An Os_{Zr} center in monoclinic zirconia (spin-1 center in the 0 charge state, symmetry close to C1) was studied in r2SCAN on HSE06 geometries, where its net spin on all the O atoms equals 0.48 electrons, its net spin on all the Os atoms equals 1.46 electrons and its net spin on all the Zr atoms equals 0.05 electrons.

Interstitial O next to interstitial O in cubic Y2O3 in Ia-3 (charge -1, spin 1/2, about C1 symmetry) was studied in DD-PBE0 on HSE06 geometries (remark: this charge is never the stable one), where its net spin on all the O atoms equals 1.00 electrons and its net spin on all the Y atoms equals 0.00 electrons.

Within HSE06, the V_{O}–V_{O} center in ZrSiO4 (zirconium silicate) in I41/amd (q = +1, S = 1/2, approximately C_2v symmetry) is found to have a net spin on all the O atoms of 0.27 electrons, a net spin on all the Si atoms of 0.37 electrons and a net spin on all the Zr atoms of 0.37 electrons.

A Rh_{Sn} center in rutile tin dioxide in P42/mnm (charge +1, S = 1, approximately D2h symmetry) was studied in HSE06, where its net spin on all the O atoms equals 0.84 electrons, its net spin on all the Rh atoms equals 1.17 electrons and its net spin on all the Sn atoms equals -0.01 electrons.

An Os_{Ti} center in rutile titanium dioxide (charge +3, spin 1/2, about D2h symmetry) was studied in r2SCAN on HSE06 geometries, where its net spin on all the O atoms equals 0.29 electrons, its net spin on all the Os atoms equals 0.64 electrons and its net spin on all the Ti atoms equals 0.07 electrons.

Within PBEsol on HSE06 geometries, the P_{Si}–S_{O} center in alpha-quartz silica (spin-1/2 center with charge 0 and roughly C1 symmetry) (remark: this charge is never the stable one) is found to have a net spin on all the O atoms of 0.25 electrons, a net spin on all the P atoms of 0.39 electrons, a net spin on all the S atoms of 0.33 electrons and a net spin on all the Si atoms of 0.02 electrons.

Tc on Ti's site in tetragonal SrTiO3 in I4/mcm (charge 0, spin 3/2, about C1 symmetry) was studied in r2SCAN on HSE06 geometries (remark: some of the distortion may be the host's own), where its net spin on all the O atoms equals 0.67 electrons, its net spin on all the Sr atoms equals 0.01 electrons, its net spin on all the Tc atoms equals 2.08 electrons and its net spin on all the Ti atoms equals 0.23 electrons.